Computed values

cubic nickel disilicide (NiSi2) (Fm-3m, no. 225), 0.2 at.% excess Ni
functional: RPBE + dilute-defect thermodynamics
remark: the same calculation in r2SCAN missed its lab check on diffusion in compounds; which defect holds an off-stoichiometry is unsure
Q_eff (E_f + Em) for diffusion via Ni vacancies at 300 °C: 3.26 eV
Q_eff (E_f + Em) for diffusion via Si vacancies at 300 °C: 1.58 eV
Ea = E_f + Em for diffusion mediated by Ni antisite-vacancy pairs at 300 °C, effective value: 1.76 eV
effective activation energy for divacancy-mediated diffusion at 300 °C (formation + migration): 2.99 eV
total effective activation energy Q for diffusion by Ni_i at 300 °C, sum of interstitial formation and migration terms: 2.94 eV
total effective activation energy Q for diffusion by Si_i at 300 °C, sum of interstitial formation and migration terms: 4.17 eV

Al3Ni (Pnma), 0.2 at.% excess Al
functional: PBEsol + dilute-defect thermodynamics
remark: the same calculation in r2SCAN missed its lab check on diffusion in compounds; a lower path may exist
effective diffusion activation energy, Ni vacancy mechanism, c direction, 300 °C, including vacancy formation and migration: 2.62 eV
Q_eff ∥ c (300 °C, Al antisite-vacancy pair, formation + migration): 2.95 eV
Q_eff ∥ c (300 °C, Ni antisite-vacancy pair, formation + migration): 5.36 eV

NiSi (Pnma), 0.2 at.% excess Si
functional: RPBE + dilute-defect thermodynamics
remark: the same calculation in r2SCAN missed its lab check on diffusion in compounds; a lower path may exist
sum of effective vacancy formation and migration energies for Ni vacancy diffusion along b at 300 °C: 1.96 eV
total effective activation energy Qb for diffusion parallel to the b axis by the Si antisite/vacancy defect pair at 300 °C, sum of formation and migration terms: 1.71 eV

Ni5Al3 (Cmmm), 0.2 at.% excess Ni, with the a axis shorter than b
functional: r²SCAN + dilute-defect thermodynamics
remark: this method missed its lab check on diffusion in compounds
apparent activation energy for a-axis diffusion by the Ni vacancy mechanism at 300 °C, vacancy formation plus migration: 2.67 eV
effective activation energy for Ni interstitial-mediated diffusion along the a axis at 300 °C (formation + migration): 4.20 eV

Ni2Si (Pnma), 0.2 at.% excess Si
functional: RPBE + dilute-defect thermodynamics
remark: the same calculation in r2SCAN missed its lab check on diffusion in compounds
sum of effective vacancy formation and migration energies for Ni vacancy diffusion along b at 300 °C: 0.84 eV
sum of effective vacancy formation and migration energies for Si vacancy diffusion along b at 300 °C: 4.26 eV
total effective activation energy Qb for diffusion parallel to the b axis by the Ni antisite/vacancy defect pair at 300 °C, sum of formation and migration terms: 6.58 eV
total effective activation energy Qb for diffusion parallel to the b axis by the Si antisite/vacancy defect pair at 300 °C, sum of formation and migration terms: 0.80 eV
Ea^eff (Ni_i, b axis, 300 °C), formation + migration: 4.02 eV
Ea^eff (Si_i, b axis, 300 °C), formation + migration: 2.97 eV